formula  symmetry  system  functional  remark  result
Fr6Se2IBr  P-6m2  +2% biaxial strain in the (0001) plane  DFT (PBEsol)  -  elastic strain energy 1.754 meV atom⁻¹; mean in-plane stress σ∥ (positive = tensile) 0.241 GPa
MgSc2In  Pmmm  -  HSE06 hybrid DFT  -  Debye temperature from elastic constants 384.1 K
CoPdNi2  R3m  -  PET-OMat-S (machine-learned potential)  without LO-TO splitting  top zone-centre optical mode 295 cm⁻¹
InGa4P5  Imm2  -  HSE06 hybrid DFT  -  direction-averaged hole mass mh (harmonic mean) 0.267 mₑ